Simulation summary

compound; case; method; remark; O K-edge σ_abs at peak 1 of 3 [Mb]; σ_peak (O K-edge, 2nd of 3 peaks) [Mb]; oxygen K-edge X-ray absorption cross section at peak 3 of 3 [Mb]
reduced-density amorphous InGaZnO4 (ρ = 4.75 g cm⁻³); O atom (neighbours Ga at 1.85 Å (which has 4 O), Zn at 2.00 Å (4 O), In at 2.11 Å (5 O)), sample 1, generated by quenching, no defect introduced, smeared by 1 eV, energy axis anchored to the peak position measured for ZnO; r²SCAN with half a core hole; "not checked against measurements; a learned potential made the glass"; 1.13; 0.82; 0.81